Calculated properties

- LuPbO2Br in Cmcm: r²SCAN+rVV10 calculated band gap E_g 2.70 eV